DFT results

Q: What does HSE06+D3 give for LaGaSb₂ in C222₁, orthorhombic?
A: The magnetic moment per atom is 0.00 μB per atom.

Task: estimate the HSE06 result for Zn₂Si₇P₂S in P-4m2, tetragonal.
Answer: magnetic moment per atom 0.00 μB per atom

Q: What does PBEsol give for Ti₄TaS₅ in P-6m2, hexagonal?
A: The magnetic moment per atom is 0.00 μB per atom.

Q: What does r2SCAN give for NaGeB3 in Pnnm?
A: The magnetic moment per atom is 0.00 μB per atom.

Task: estimate the rev-vdW-DF2 result for AlS₂ in R3m, rhombohedral.
Answer: magnetic moment per atom 0.00 μB per atom

Task: estimate the r²SCAN+rVV10 result for SrB2O4 in R-3c.
Answer: magnetic moment per atom 0.00 μB per atom

Q: What does r²SCAN+rVV10 give for CsHg₂NbMo₂Te₂Se₄ in Cm, monoclinic?
A: The magnetic moment per atom is 0.00 μB per atom.

Task: estimate the r²SCAN+rVV10 result for Th₂BiTe in P4/mmm, tetragonal.
Answer: magnetic moment per atom 0.00 μB per atom

Task: estimate the r2SCAN result for Sr₂Rh₃Ir₂B₄ in Fddd, orthorhombic.
Answer: magnetic moment per atom 0.00 μB per atom

Q: What does rev-vdW-DF2 give for Na6Pd3TeS5 in Cm?
A: The magnetic moment per atom is 0.00 μB per atom.

Task: estimate the r2SCAN result for NaPd₃Hg₅ in P4/nmm, tetragonal.
Answer: magnetic moment per atom 0.00 μB per atom

Task: estimate the r2SCAN result for Ta₃NbMo₂C₂N₄ in Amm2, orthorhombic.
Answer: magnetic moment per atom 0.00 μB per atom

Q: What does r²SCAN+U give for TiTa3O6 in R-3?
A: The magnetic moment per atom is 0.00 μB per atom.

Task: estimate the revTPSS result for half-Heusler ZrRuTe.
Answer: magnetic moment per atom 0.00 μB per atom

Task: estimate the HSE06 result for Li₆Hf₂Zr₅TiNi₈In₆Pb₂ in Cm, monoclinic.
Answer: magnetic moment per atom 0.00 μB per atom

Task: estimate the r2SCAN result for Ti₂NbCN₂ in P6₃mc, hexagonal.
Answer: magnetic moment per atom 0.00 μB per atom

Task: estimate the PBEsol result for LiYMgWN₄ in Pc, monoclinic.
Answer: magnetic moment per atom 0.00 μB per atom

Q: What does r2SCAN give for YIn₅N₆ in P31m, trigonal?
A: The magnetic moment per atom is 0.00 μB per atom.

Task: estimate the r2SCAN result for Ca6La6ScGa6Al6Hf6SbO48 in P1.
Answer: magnetic moment per atom 0.00 μB per atom

Q: What does r²SCAN+U give for Lu₇BiMo₄O₂₄ in P2, monoclinic?
A: The magnetic moment per atom is 0.00 μB per atom.

Q: What does r²SCAN+rVV10 give for ZnIn₂P₄ in I-42d, tetragonal?
A: The magnetic moment per atom is 0.00 μB per atom.

Task: estimate the PBEsol result for CaHf₅TiTaCo₇Sb₈ in R3m, rhombohedral.
Answer: magnetic moment per atom 0.00 μB per atom

Q: What does r2SCAN give for Hf₂Fe₃Co in R-3m, rhombohedral?
A: The magnetic moment per atom is 1.19 μB per atom.

Task: estimate the r²SCAN+rVV10 result for lithium niobite in R3m, rhombohedral.
Answer: magnetic moment per atom 0.00 μB per atom

Q: What does r²SCAN+rVV10 give for MgP₃Te in P2₁, monoclinic?
A: The magnetic moment per atom is 0.00 μB per atom.

Q: What does r2SCAN give for Sr₃SnS in Pnma, orthorhombic?
A: The magnetic moment per atom is 0.00 μB per atom.

Task: estimate the r2SCAN result for MgCoB₄ in Pbam, orthorhombic.
Answer: magnetic moment per atom 0.00 μB per atom

Task: estimate the HSE06 result for Sr2Cu7O9 in P2/m.
Answer: magnetic moment per atom 0.00 μB per atom

Q: What does r²SCANh give for HfW2O8 in C2/c?
A: The magnetic moment per atom is 0.00 μB per atom.

Task: estimate the r2SCAN result for IrSi₃As₃ in Cm, monoclinic.
Answer: magnetic moment per atom 0.00 μB per atom

Task: estimate the PBEsol result for CaW₄C₄ in I4/m, tetragonal.
Answer: magnetic moment per atom 0.00 μB per atom

Task: estimate the HSE06 result for CuHg₂AlTe₄ in P222₁, orthorhombic.
Answer: magnetic moment per atom 0.00 μB per atom